{"formula": "Y3Au2Zn3", "sg": "Cmcm, no. 63", "xc": "r²SCAN", "gold electric field gradient (Vzz) [×10²¹ V/m²]": 25.6, "asymmetry parameter of the electric field gradient at Au": 0.49, "Au NQCC (absolute value) [MHz]": 338, "highest NQR transition frequency for Au [MHz]": 176}
{"formula": "RhIrPt2", "sg": "P4mm, no. 99", "case": "Ir-193 Moessbauer spectrometry", "xc": "r²SCAN", "Mössbauer quadrupole splitting of iridium [mm/s]": -0.15, "iridium electric field gradient (Vzz) [×10²¹ V/m²]": -0.97, "asymmetry parameter of the electric field gradient at Ir": 0.00}
{"formula": "RhPd3Pt2", "sg": "P4/mmm", "xc": "r²SCAN with spin–orbit coupling", "MAE density [MJ/m³]": 3.82, "magnetic anisotropy energy (MAE) [meV per magnetic atom]": 2.1, "anisotropy field Ba [T]": 24, "magnetic hardness parameter": 5.57, "BH_max limit [kJ/m³]": 31}
{"formula": "BaInOsO6", "sg": "P312, no. 149", "xc": "r²SCAN", "osmium electric field gradient (Vzz) [×10²¹ V/m²]": -39.3, "asymmetry parameter of the electric field gradient at Os": 0.21, "Os NQCC (absolute value) [MHz]": 817, "highest NQR transition frequency for Os [MHz]": 411}